{"compound": "amorphous form of Ga2O3", "system": "O atom (bonded to 3 Ga; 2.80 Å from the defect) at interstitial H (charge +1; as a hydroxyl; nearest metals Ga at 2.5 Å, Ga at 2.7 Å, Ga at 2.8 Å, Ga at 2.8 Å and Ga at 2.8 Å)", "method": "r2SCAN", "remark": "such values missed their lab check; a learned potential made the glass", "quadrupole coupling C_Q of ¹⁷O [MHz]": 5.64, "field-gradient asymmetry η": 0.34}
{"compound": "unpassivated surface of amorphous Al2O3", "system": "etch step HBr(g) → Br (on 1 Al) + H (on 1 O) (HBr splitting its H-Br bond, starting over Al and O), 1.11 nm² surface cell", "method": "r2SCAN+rVV10", "remark": "one patch of a glass that a learned potential made", "highest occupied level of the slab (before the step, relative to vacuum) [eV]": -7.20, "lowest unoccupied level of the slab (before the step, relative to vacuum) [eV]": -2.90, "change in the cell's outward dipole (with the products adsorbed, from the surface before the step) [e Å]": -0.11}
{"compound": "gas-phase dissociation 1-C4F8⁻ → CF3CF2CFCF⁻ + F", "system": "parent molecule: octafluoro-1-butene", "method": "ωB97M-V//ωB97X-D3(BJ)", "remark": "not checked against measurements", "dissociation energy at 0 K [eV]": 2.86}
{"compound": "gaseous ScF", "system": "name: scandium monofluoride", "method": "CCSD(T)//ωB97X-D3(BJ)", "remark": "not checked against measurements; not a one-electron transition, so may not be a spectrum's first strong band", "vertical ionization energy [eV]": 6.77}
{"compound": "O-site F in amorphous In-Ga mixed oxide ([In]:[Ga] = 1:1)", "system": "3-fold O site, pre-defect bonds to Ga of 1.85/1.88/2.04 Å", "method": "r2SCAN", "remark": "a learned potential made the glass; not checked against measurements; one site in one model; includes a lasting rearrangement of the glass", "reaction energy of filling the O vacancy (negative if favourable) (from ½F2, charge 0 when empty and +1 when filled, Fermi level at the conduction band minimum) [eV]": -5.08, "reaction energy of filling the O vacancy (negative if favourable) (from ½F2, charge +2 when empty and +1 when filled, Fermi level at the conduction band minimum) [eV]": -4.41}
{"compound": "H interstitial in low-density amorphous InGaZnO4 (5.24 g/cm³)", "method": "HSE06 (relaxed in HSE06)", "remark": "a learned potential made the glass; not checked against measurements; some of its traps are shallow in r2SCAN, and may ionise in a larger cell", "standard deviation over sites of the energy as a hydroxyl beside two trapped electrons less that as a hydride (charge -1) [eV]": 0.38}
{"compound": "gas-phase TiCl(OH)3 fragmenting into Ti(OH)3 and atomic chlorine", "method": "CCSD(T)//ωB97X-D3(BJ)", "remark": "not checked against measurements; some of this molecule's thresholds have a large triples correction", "bond dissociation energy at 0 K [eV]": 4.24}
{"compound": "gas-phase reaction SeH2 → SeH + H", "method": "a collision-limit estimate on CCSD(T)//PBE0-D3(BJ)", "remark": "not checked against measurements", "log10 of an upper bound on the high-pressure rate constant in s⁻¹ (200 °C)": -20.3, "log10 of an upper bound on the high-pressure rate constant in s⁻¹ (300 °C)": -14.0, "log10 of an upper bound on the high-pressure rate constant in s⁻¹ (400 °C)": -9.5}
{"compound": "SrAg2Si2", "space_group": "I4/mmm", "system": "r2SCAN structure", "method": "r2SCAN+SOC + Boltzmann transport with a constant mean free path", "remark": "not checked against measurements", "transverse orbital magnetoresistance Δρ/ρ (averaged over three axes, with field times mean free path at 100 T nm) [%]": 0.43, "transverse orbital magnetoresistance Δρ/ρ (averaged over three axes, with field times mean free path at 1000 T nm) [%]": 19, "longitudinal orbital magnetoresistance Δρ/ρ (averaged over three axes, with field times mean free path at 100 T nm) [%]": 0.24, "longitudinal orbital magnetoresistance Δρ/ρ (averaged over three axes, with field times mean free path at 1000 T nm) [%]": 12}
{"compound": "homogeneous gas-phase protolytic reaction between ZnCl2 and HCOOH producing Zn(HCOO)Cl and HCl", "method": "transition-state theory with Eckart tunneling on ωB97M-V//ωB97X-D3(BJ)", "remark": "this method missed its lab check on rates", "log10 of the reaction probability per collision (100 °C, high-pressure limit)": -5.5, "log10 of the reaction probability per collision (200 °C, high-pressure limit)": -5.1, "log10 of the reaction probability per collision (300 °C, high-pressure limit)": -4.9, "log10 of the reaction probability per collision (400 °C, high-pressure limit)": -4.7}
{"compound": "bare TiN(100)", "system": "reaction thiophene → C4H3S* + H* (by C-H scission, on the surface's metal atoms), 1.16 nm² cell", "method": "optB88-vdW//r2SCAN+rVV10", "remark": "r2SCAN+rVV10 missed its lab check on barriers", "activation barrier (from the adsorbed state) [eV]": 1.72, "transition-state energy (relative to the separated reactants) [eV]": 0.66}
{"compound": "dried amorphous SiO2, with strained, exposed Si and 1.4 free OH per nm²", "system": "reaction Ru(tmm)(CO)3 → Ru(tmm)(CO)2* + CO (Ru(tmm)(CO)3 = tricarbonyl(trimethylenemethane)ruthenium) at a full inhibitor layer of aniline (bound by aniline → C6H6N* + H*; 1.4 per nm²), less one molecule per cell,, 1.45 nm² cell, gas at 10 Pa", "method": "transition-state theory on optB88-vdW//r2SCAN+rVV10", "remark": "not checked against measurements; an unconfirmed saddle; one patch of a glass that a learned potential made; the slab has a lower form; with estimated vibrations", "log10 of the net rate per site in s⁻¹, ignoring competing reactions (150 °C)": -12.3, "log10 of the net rate per site in s⁻¹, ignoring competing reactions (250 °C)": -10.1, "log10 of the net rate per site in s⁻¹, ignoring competing reactions (350 °C)": -8.7}
{"compound": "yttrium ruthenium silicide (YRu2Si2)", "space_group": "I4/mmm", "method": "PBEsol", "remark": "not checked against measurements", "Fermi surface area summed over both spins [Å⁻²]": 24.5, "mean Fermi velocity [×10⁵ m/s]": 5.71, "density of states at the Fermi level [states/(eV atom)]": 0.480}
{"compound": "wurtzite AlN with 33.3% Y on the cation sublattice", "system": "(0001) film, 0% epitaxial strain, one Al32Y16N48 SQS supercell", "method": "r2SCAN", "remark": "the same calculation in r2SCAN+rVV10 missed its lab check", "optical permittivity perpendicular to c": 5.15, "optical permittivity along c": 5.22}
{"compound": "unsupported (011) nanosheet comprising 8 cationic layers of orthorhombic Pca21-HfO2", "system": "polar axis along c, 4 H2O adsorbed on each surface per 37 Å² cell", "method": "one-shot HSE06 on r2SCAN+rVV10 orbitals and geometries", "remark": "the same calculation in r2SCAN+rVV10 missed its lab check; includes the effect of the field from its faces' net charge; rough, as the bare film leaves this phase", "energy change from the bare film (per H2O taken up, negative if favorable) [eV]": -0.876}
{"compound": "pre-reactive complex in the gas-phase reaction of MoO2Br2 with Si(OH)2(OSiH3)2 to give MoO(OSi(OH)(OSiH3)2)(OH)Br2", "system": "singlet; second reactant: a molecular model of a geminal silanol; surface modeled: silica", "method": "ωB97M-V//ωB97X-D3(BJ)", "remark": "not checked against measurements", "enthalpy at 298 K relative to the separated reactants [kJ/mol]": -44.8}
{"compound": "S on the Ni site at the coincidence interface between NiAl(110) and O-terminated α-quartz SiO2(0001)", "system": "most open Ni site substituted (one solute per 1.74 nm²), 15:8 commensurate cells, misorientation 30°, SiO2 strains 2.9% and 0.8%", "method": "r2SCAN", "remark": "not checked against measurements; an idealized interface, with no sites tried inside the SiO2; the partner has distorted", "segregation energy from a substitutional site in bulk NiAl (negative if bound) [eV]": -3.33}
{"compound": "polar orthorhombic (Pca21) Hf0.5Zr0.5O2 with V on 12.5% of the cation sites and N on 6.25% of the anion sites", "system": "cell and ions relaxed to zero stress, single Hf14Zr14V4O60N4 SQS cell", "method": "LDA", "remark": "not checked against measurements", "calculated band gap (counting any defect levels) [eV]": 2.0}
{"compound": "acid dissociation [Cr(OH)2(H2O)4]⁺ ⇌ [Cr(OH)3(H2O)3] + H⁺ in water", "method": "LC-ωPBE-D3(BJ)/SMD//B3LYP-D4 with no outer waters and a literature proton hydration energy", "remark": "the same calculation in ωB97M-V/SMD missed its lab check; the method's mean absolute error on like measurements is 4.1 log units", "pKa at 25 °C": 8.6}
{"compound": "bare Mo(110)", "system": "surface Mo atom (bonded to H and 10 Mo; level with the adsorbate-free surface's top heavy atom; one of 2 alike) beside reacted HexSH (split into C6H13S (on Mo) and H (on Mo)), coverage 0.89 per nm²", "method": "r2SCAN ΔSCF on r2SCAN+rVV10 geometries", "remark": "its lab check passed, but had no case like this; other products may be lower", "core-level Mo 3d5/2 binding energy (from the Fermi level, calibrated to one measured line) [eV]": 227.74, "core-level Mo 3d5/2 binding-energy shift (relative to the substrate's own line) [eV]": -0.16, "initial-state part of the Mo 3d5/2 shift (relative to the substrate's own line) [eV]": -0.02, "final-state (screening) part of the Mo 3d5/2 shift (relative to the substrate's own line) [eV]": -0.14}
{"compound": "zinc oxide (ZnO)", "system": "vacancy-magnesium pair (Va(Zn)–Mg(Zn)), charge -1, spin 1/2, about Cs symmetry, nucleus: Zn with 4 O at 1.92 to 2.01 Å, 2.01 Å from the atom with the most spin", "method": "DD-PBE0 on HSE06 geometries", "remark": "the isotropic part lacks core polarization", "isotropic ⁶⁷Zn hyperfine coupling a [MHz]": -17.5, "axial ⁶⁷Zn hyperfine coupling b (A∥ = a + 2b) [MHz]": 2.27}
{"compound": "an O vacancy with added N near the interface of amorphous Al2O3 on bixbyite In2O3(001)", "system": "1.9 Å into the amorphous Al2O3 from interface 1", "method": "HSE06", "remark": "one site in one model; the glass itself may hold the carrier; this method missed its lab check", "transition level above valence band of bixbyite In2O3 (+2/+1) [eV]": 1.75, "transition level above valence band of bixbyite In2O3 (+1/0) [eV]": 2.22}
{"compound": "oxygen-deficient Y-doped rutile TiO2 (2 Ti-site Y and 1 O vacancy in 8 f.u.)", "system": "lowest-energy ordering sampled, (110) thin film, biaxial misfit strain of +2%, Imm2 structure", "method": "HSE06 on r2SCAN+rVV10 geometries", "remark": "not checked against measurements; for one orientation of the dopants", "calculated band gap [eV]": 4.0}
{"compound": "single In atom on S-deficient freestanding monolayer 1T-PtS2, with a closest pair of S atoms removed from the top and bottom surfaces", "method": "rev-vdW-DF2 on r2SCAN+rVV10 geometries", "remark": "not checked against measurements; the empty opening is metastable", "barrier to pass through the sheet from where it lands [eV]": 1.71}